compound, space group, system, functional, result
Cd3Se2Te, I-4m2, "neutral tellurium-on-selenium antisite defect (Te_Se), 30-atom cell, from the pure elements", r²SCAN+D4, formation energy E_f 0.43 eV
CoZnSnO4, Imma, -, HISS, largest atomic spin magnetic moment 2.699 Bohr magnetons
MnNiCu2 intermetallic, P4/mmm, "neutral hydrogen in an interstitial position (H_i), 32-atom cell, from the pure elements", r2SCAN, formation energy E_f 0.27 eV
calcium silver gallium germanide (Ca2AgGa3Ge4), C222, "tin substituting for gallium (Sn_Ga) (4-fold site), 1 in 9", r2SCAN, density of electronic states g(E) within roughly 0.4 eV on either side of the Fermi level 0.280 states/eV per atom
Ca2TeCl2, P-3m1, "Sb substituting for Te, 1 in 6", r2SCAN, substitution energy E_sub 2.58 eV
BaLaAu4 intermetallic, P6/mmm, "(11-20)-oriented surface, 4.8 Å film", PBEsol, surface energy σ 0.90 J/m²
titanium manganese cobalt germanide (TiMnCoGe), F-43m, -, PBEsol+DMFT, largest paramagnetic-state d-shell local moment at long times 0.086 Bohr magnetons; largest instantaneous d-shell moment m_inst 1.775 Bohr magnetons
V5Cr, Cmmm, -, HSE06, density of electronic states g(E) within roughly 0.4 eV on either side of the Fermi level 0.962 states/eV per atom
BaSrAg2Zn2 intermetallic, P-3m1, -, r²SCAN+SOC, theoretical band gap 0.00 eV
SnTiS2Se2, P3m1, "phosphorus substituting for selenium (P_Se) (site 3 of 4), 1 in 16", PET-OMat-S+D3(BJ) (machine-learned potential), substitution energy E_sub 1.44 eV
SbSe2, R-3m, -, r²SCAN+D3(BJ), ΔE_f -0.18 eV per atom
Pt3Sn2 intermetallic, Cmcm, "neutral vacant platinum site (Va_Pt) (9-fold site), 30-atom cell", HSE06, density of electronic states g(E) within roughly 0.4 eV on either side of the Fermi level 0.309 states/eV per atom